Computed values

Measurements on PbTiO3 (distorted CaTiO3 type, P4mm) find a formation enthalpy of -286.5 kcal/mol (298 K). We ran r2SCAN meta-GGA on cubic PbTiO<sub>3</sub> (started as Pmmm) and found that its formation energy is -2.56 eV per atom. We ran PET-OMat-S (machine-learned potential) on trigonal MnNiSeTe (space group P3m1) and found that its bulk modulus B<sub>0</sub> is 78 GPa. We ran DFT (PBE) on Ta5Fe4P4 (space group I4/m) and found that its formation energy is -0.73 eV per atom. When monoclinic rubidium thallium bismuth oxide (RbTlBi<sub>2</sub>O<sub>4</sub>) (space group C2) is calculated with PBE+D3(BJ), the direction-averaged hole mass m<sub>h</sub> (harmonic mean) is 2.005 m_e.